DFT results

Within DFT-PBEsol, a 2D slab of MoSSe (remark: doubtful) is found to have an ionization potential of 6.02 eV.
rutile hafnium oxide in P42/mnm, #136 (ε = +3% along [110], all other strain components zero) was studied in revPBE, where its calculated direct gap E_g,dir equals 4.047 eV. Experimentally, unstrained HfO2 (phase not stated) has a smallest direct gap of 5.9 eV.
CsCl-type MnPd was studied in DFT-r2SCAN, where its density of electronic states g(E) within roughly 0.4 eV on either side of the Fermi level equals 0.483 states/eV per atom and its maximum local spin moment equals 4.180 Bohr magnetons. Measurements on MnPd (CuAuI type, P4/mmm) find an ordered moment of 4.4 μB (for Mn, 298 K, neutron diffraction).
TaNbO5 (tantalum niobium oxide) in Pm, #6 (external pressure of 4.5 GPa) was studied in DFT-r2SCAN, where its unit-cell parameter a equals 3.816 Å, its unit-cell edge length b equals 3.834 Å, its c equals 6.751 Å, its density ρ equals 6.189 g cm⁻³, its average nearest-neighbor distance equals 1.911 Å and its minimum first-shell coordination distance d_min of Ta equals 1.918 Å.